DFT results

Within DD-r2SCAN, a Pt dopant on a Mg site in MgO (total spin moment of 1 μB in the -1 charge state and 0 μB in the -2 charge state) is found to have a transition level above valence band (-1/-2) of 6.69 eV and a transition level below conduction band (-1/-2) of 1.94 eV.
Within r2SCAN, a Zn atom (bonded to 4 O and 1 H; to 4 O without the defect; 1.97 Å from the defect) at an O vacancy with one H 2.2 Å away (charge -1; as H on metal; the missing O was bonded to 1 Ga and 2 Zn; the metals nearest to the vacant site are In at 1.6 Å, In at 1.8 Å, Ga at 2.5 Å, Zn at 2.6 Å and Zn at 3.2 Å) in non-crystalline In–Ga–Zn oxide with [In]:[Ga]:[Zn] = 2:1:3 (remark: not checked against measurements; a learned potential made the glass; the structure isn't a minimum in HSE06; metals trap two of the electrons, and in HSE06 such forms are almost never as stable as charge +1; includes a lasting rearrangement of the glass; without the cell's charged background, about 0.2 eV higher per unit of positive charge; with the core hole its sign may differ) is found to have an initial-state Zn 1s binding-energy shift (relative to its element's mean in the defect-free film) of 0.27 eV and an initial-state Zn 1s binding-energy shift (relative to the same atom without the defect) of 0.47 eV.
Within optB88-vdW//rev-vdW-DF2, Ir(CH2CHCH2)(CO)3 on Ir(100) (remark: the same calculation in rev-vdW-DF2 missed its lab check) is found to have an adsorption energy (negative if bound) of -5.00 eV and a formation energy (against Ir(s), CH4(g), H2O(g) and H2(g)) of 4.39 eV.
a shorted metal-ferroelectric-metal structure of Pca2_1 HfO2(001) with Au(111) as top and bottom electrodes (MFM stack with abrupt interfaces, single-domain FE of 8 cation layers, FCC gold strained to the FE lattice, P counted from nonpolar cubic fluorite) was studied in LDA on r2SCAN+rVV10 geometries (remark: the same calculation in HSE06 missed its lab check; an electrode reconstructed), where its hole barrier (interface that the polarization points toward) equals 1.48 eV.
normal-density amorphous SiO2 prepared by bond switching with a single Mo interstitial (net charge +3, Fermi energy at midgap, cell average over ground-state sites) was studied in PBEsol on r2SCAN geometries (remark: not checked against measurements; the glass is a bond-switching model), where its solution energy (against bulk Mo) equals 8.88 eV and its solution energy (against a free Mo atom) equals 1.76 eV.
cyclo[CH2CHCHCHCHCH] ligand loss from Ru(cyclo[CH2CHCHCHCHCH])(CO)3* to give Ru(CO)3* and cyclo[CH2CHCHCHCHCH]* on Al/Ru-terminated RuAl(110) was studied in harmonic transition-state theory on rev-vdW-DF2 (remark: this method missed its lab check on barriers; a ligand is bound by another atom than usual; an earlier saddle may be higher), where its log10 of the forward rate constant in s⁻¹ (200 °C) equals 10.5, its log10 of the forward rate constant in s⁻¹ (300 °C) equals 11.1 and its log10 of the forward rate constant in s⁻¹ (400 °C) equals 11.5.
Within HISS, a Pd dopant on a Ti site in tetragonal SrTiO3 (total spin moment of 0 μB in the 0 charge state and 1 μB in the -1 charge state) (remark: depends on the cell's size; may include a distortion of the host itself) is found to have a mass-weighted displacement ΔQ between the charge states (0/-1) of 3.31 amu^½ Å and a largest displacement of an atom between the charge states (0/-1) of 0.22 Å.
Within r2SCAN+rVV10, the removal of one surface atom as CBr4(g) on diamond(100)-(2×1), with one H on each dimer atom, after replacing 11.9 H per nm² by Br (1.01 nm² surface cell) (remark: not checked against measurements; a rebuilt layer, which a real surface needn't reach; an upper bound) is found to have a removal energy (at the easiest site found, with any ligands taken from the surface) of 5.10 eV.
Within HSE06, a Ba dopant on a Ga site in luzonite Ga3AlAs4 (chemically ordered alloy) (remark: not checked against measurements) is found to have a zero phonon line (electron capture at charge 0) of 1.01 eV, a relaxation energy (electron capture at charge 0) of 0.27 eV, a mean phonon energy (electron capture at charge 0) of 16 meV, a classical barrier to nonradiative capture (electron capture at charge 0) of 0.50 eV, an emission peak if radiative (electron capture at charge 0) of 0.74 eV and an emission width at 300 K (electron capture at charge 0) of 0.28 eV.
The reaction O(surface) + 2 HF(g) → 2 F(surface) + H2O(g) on initially clean rutile GeO2(110) with 5.6 O atoms per nm² each replaced by 2 F atoms (1.07 nm² surface cell) was studied in HSE06//r2SCAN+rVV10 (remark: not checked against measurements; sensitive to the slab's thickness), where its mean reaction energy (from zero up to this coverage) equals -0.96 eV and its mean reaction energy (from 3.7 per nm² up to this coverage) equals -0.57 eV.
AlN (P63mc) with C on 1.39% of the Al sites (6.7×10²⁰ cm⁻³) (periodic array of neutral dopants, at the undoped r2SCAN lattice, site symmetry m, no spin-orbit coupling) was studied in LAK on r2SCAN geometries (remark: not checked against measurements; another form is close in energy, and other methods may prefer it), where its calculated mean energy of the lowest majority-spin impurity band in the gap (above the valence band edge) equals 1.02 eV, its calculated bottom of the lowest majority-spin impurity band in the gap (above the valence band edge) equals 1.01 eV, its calculated top of the lowest majority-spin impurity band in the gap (above the valence band edge) equals 1.03 eV, its filling of the lowest majority-spin impurity band in the gap equals 100 %, its share on C of the lowest majority-spin impurity band in the gap equals 1 % and its share on C's neighbors of the lowest majority-spin impurity band in the gap equals 69 %.
An O atom (neighbours Ga at 1.81 Å (which has 4 O), Zn at 1.88 Å (4 O), In at 2.10 Å (5 O); 3.72 Å from the defect) at an O vacancy with one H 3.6 Å away (charge -1; as H on metal; the missing O was bonded to 2 In and 1 Zn; the metals nearest to the vacant site are Zn at 1.4 Å, Ga at 1.5 Å, In at 2.4 Å, Zn at 2.9 Å and Zn at 3.5 Å) in amorphous InGaZnO4 quenched at 3 K/ps was studied in LAK ΔSCF on r2SCAN geometries (remark: not checked against measurements; a learned potential made the glass; metals trap two of the electrons, and in HSE06 such forms are almost never as stable as charge +1; without the cell's charged background, about 0.2 eV higher per unit of positive charge), where its core-level O 1s binding-energy shift (relative to its element's mean in the defect-free film) equals -0.58 eV.